rutile TiO₂ with 1 Ti replaced by Ca and 2 by Ta in a supercell of 8 formula units (most stable of the configurations tested, unstressed, monoclinic Cm, axes as in ideal rutile with a ≤ b) was studied in PBEsol on r2SCAN+rVV10 geometries (remark: not checked against measurements), where its avg. Ca Born effective charge (BEC, aa component) equals 2.69 e, its average Born dynamical charge of Ca along b equals 2.69 e, its site-averaged BEC of Ca along c equals 3.10 e, its avg. O Born effective charge (BEC, aa component) equals -2.83 e, its average Born dynamical charge of O along b equals -2.83 e and its site-averaged BEC of O along c equals -3.23 e.

perovskite CaTiO₃ with 1 substitutional Ga_Ti and 1 interstitial H in 8 formula units (most favorable arrangement found, cell and ions relaxed, space group P1, referred to pseudo-cubic axes a ≤ b ≤ c) was studied in PBEsol on r2SCAN+rVV10 geometries (remark: not checked against measurements), where its avg. Ca Born effective charge (BEC, aa component) equals 2.45 e, its average Born dynamical charge of Ca along b equals 2.44 e, its site-averaged BEC of Ca along c equals 2.44 e, its avg. Ti Born effective charge (BEC, aa component) equals 6.50 e, its average Born dynamical charge of Ti along b equals 6.61 e and its site-averaged BEC of Ti along c equals 6.50 e.